Simulation summary

Th2Ru12P7 (space group P-6), interstitial He by r2SCAN -> total magnetic moment of the cell with one extra He atom relative to the pristine cell 0.00 Bohr magnetons
RhZn (space group Pm-3m), helium at an interstitial site (He_i) by r2SCAN -> total magnetic moment of the cell with one extra He atom relative to the pristine cell 0.00 Bohr magnetons
niobium diphosphide (NbP2) (space group C2/m), helium at an interstitial site (He_i) by r2SCAN -> total magnetic moment of the cell with one extra He atom relative to the pristine cell 0.00 Bohr magnetons
Sc3PS2 (space group Immm), helium at an interstitial site (He_i) by r2SCAN -> total magnetic moment of the cell with one extra He atom relative to the pristine cell 0.00 Bohr magnetons
Y3Rh2Si3 (space group Cmcm), helium at an interstitial site (He_i) by r2SCAN -> total magnetic moment of the cell with one extra He atom relative to the pristine cell 0.00 Bohr magnetons
ScHf5N6 (space group C2/m), helium at an interstitial site (He_i) by r2SCAN -> total magnetic moment of the cell with one extra He atom relative to the pristine cell 0.00 Bohr magnetons
Nb4Rh (space group R-3m), helium at an interstitial site (He_i) by r2SCAN -> total magnetic moment of the cell with one extra He atom relative to the pristine cell 0.00 Bohr magnetons
D8m pentavanadium trisilicide, helium at an interstitial site (He_i) by r2SCAN -> total magnetic moment of the cell with one extra He atom relative to the pristine cell 0.00 Bohr magnetons
Sc3RhO (space group Cmcm), helium at an interstitial site (He_i) by r2SCAN -> total magnetic moment of the cell with one extra He atom relative to the pristine cell 0.00 Bohr magnetons
IrGe (space group Pnma), helium at an interstitial site (He_i) by r2SCAN -> total magnetic moment of the cell with one extra He atom relative to the pristine cell 0.00 Bohr magnetons
Ti5VC4 (space group C2/m), interstitial He by r2SCAN -> total magnetic moment of the cell with one extra He atom relative to the pristine cell 0.75 Bohr magnetons
Hf3Al3C5 (space group P63/mmc), helium at an interstitial site (He_i) by r2SCAN -> total magnetic moment of the cell with one extra He atom relative to the pristine cell 0.00 Bohr magnetons
Sc2Fe2C3 (space group C2/m), helium at an interstitial site (He_i) by r2SCAN -> total magnetic moment of the cell with one extra He atom relative to the pristine cell 0.00 Bohr magnetons
MgNiSi2O6 (space group C2/c), interstitial He by r2SCAN -> total magnetic moment of the cell with one extra He atom relative to the pristine cell 0.00 Bohr magnetons
Y3Pd2Ge3 (space group Cmcm), helium at an interstitial site (He_i) by r2SCAN -> total magnetic moment of the cell with one extra He atom relative to the pristine cell 0.00 Bohr magnetons